{"compound": "a free-standing (110) film of 2 cation layers cut from tetragonal (P42/nmc) HfO2", "system": "indexed on a 3.6 × 3.6 × 5.2 Å cell, with 2 H2O taken up on each face per 26 Å² cell", "method": "one-shot HSE06 on r2SCAN+rVV10 orbitals and geometries", "remark": "not checked against measurements; the bare film was held to its symmetry; sensitive to the arrangement of H", "change in ionization potential relative to the bare film (from the bulk VBM, averaged over both surfaces) [eV]": -1.89}
{"compound": "isolated slab with 8 metal-atom layers built from bulk P21/c ZrO2 in the (111) orientation", "system": "double-sided H2O adsorption, 4 per side per 49 Å² cell", "method": "one-shot HSE06 on r2SCAN+rVV10 orbitals and geometries", "remark": "not checked against measurements; sensitive to the arrangement of H", "change in ionization potential relative to the bare film (from the bulk VBM, averaged over both surfaces) [eV]": -0.81}
{"compound": "isolated slab with 8 metal-atom layers built from bulk P21/c Hf0.5Zr0.5O2 in the (110) orientation", "system": "2 H2O adsorbed on each side of the slab per 38 Å² cell, alternating Hf and Zr cation planes", "method": "one-shot HSE06 on r2SCAN+rVV10 orbitals and geometries", "remark": "not checked against measurements; sensitive to the arrangement of H", "change in ionization potential relative to the bare film (from the bulk VBM, averaged over both surfaces) [eV]": -0.32}